Computed values

We ran rev-vdW-DF2 on adsorbed cyclo[CH₂CHCHCHCH₂CHCHCH] on the Al-terminated θ-CuAl₂(001) surface and found that its minimum adsorbate–surface C–Al distance is 2.17 Å and its d_max(C-C) within the adsorbate is 1.53 Å.
When CH₃C(C)N on Al-terminated Al₃Ta(110) is calculated with rev-vdW-DF2, the minimum adsorbate–surface C–Al distance is 1.97 Å, the minimum adsorbate–surface C–Ta distance is 2.38 Å, the minimum adsorbate–surface N–Al distance is 1.91 Å, the minimum adsorbate–surface N–Ta distance is 2.40 Å, the d_max(C-C) within the adsorbate is 1.49 Å and the C–H bond distance in the adsorbate is 1.10 Å.
When CHCC adsorbed on Al/Sc-terminated Al3Sc(111) is calculated with rev-vdW-DF2, the minimum adsorbate–surface C–Al distance is 2.00 Å, the minimum adsorbate–surface C–Sc distance is 2.27 Å, the d_max(C-C) within the adsorbate is 1.35 Å and the C–H bond distance in the adsorbate is 1.09 Å.
We ran rev-vdW-DF2 on CH3C(CH2)CH3 adsorbed on Al-terminated RuAl(100) precovered with 1.9 tmm per nm² (1.07 nm² cell, tmm: trimethylenemethane) and found that its minimum adsorbate–surface C–Al distance is 2.03 Å and its d_max(C-C) within the adsorbate is 1.56 Å.
When C₂H₂ on Al-terminated Al₃Ti(110) is calculated with rev-vdW-DF2, the minimum adsorbate–surface C–Al distance is 2.03 Å, the minimum adsorbate–surface C–Ti distance is 2.19 Å, the C–H bond distance in the adsorbate is 1.10 Å and the C–C bond length in the adsorbate is 1.48 Å.
We ran rev-vdW-DF2 on cyclo-CCHCHCHCH_ads at the Al/Rh-terminated RhAl(110) surface and found that its minimum adsorbate–surface C–Al distance is 1.98 Å, its minimum adsorbate–surface C–Rh distance is 2.23 Å, its d_max(C-C) within the adsorbate is 1.46 Å and its C–H bond distance in the adsorbate is 1.09 Å.
We ran rev-vdW-DF2 on C2H2 adsorbed on Al/Ni-terminated NiAl(110) precovered with 3.2 I per nm² (0.94 nm² cell) and found that its minimum adsorbate–surface C–Al distance is 2.03 Å, its minimum adsorbate–surface C–Ni distance is 2.09 Å, its C–H bond distance in the adsorbate is 1.10 Å and its C–C bond length in the adsorbate is 1.41 Å.
We ran r2SCAN+rVV10 on CF₂ adsorbed on amorphous Al₂O₃ with 7.2 F per nm² (undissociated, 0.90 molecules/nm²) (remark: one small patch, and a learned potential made the glass; the surface is metastable, as it has a lower form; at best metastable, as a reacted form is lower in r2SCAN+rVV10) and found that its shortest C-Al bond length between adsorbate and surface is 2.14 Å and its largest change in C–F bond distance upon adsorption is -0.029 Å.
When CH₂CCCHCHC/IrAl(110) with mixed Al/Ir termination is calculated with rev-vdW-DF2, the minimum adsorbate–surface C–Al distance is 2.00 Å, the minimum adsorbate–surface C–Ir distance is 2.02 Å and the d_max(C-C) within the adsorbate is 1.41 Å.
When AlMe3 adsorbed on bare AlN(101̄0) (undissociated, 1.08 molecules/nm²) is calculated with r2SCAN+rVV10 (remark: at best metastable, as a reacted form is lower in r2SCAN+rVV10), the shortest C-Al bond length between adsorbate and surface is 2.06 Å, the shortest Al-N bond length between adsorbate and surface is 1.89 Å, the largest change in Al–C bond distance upon adsorption is 0.350 Å and the largest change in C–H bond distance upon adsorption is 0.012 Å.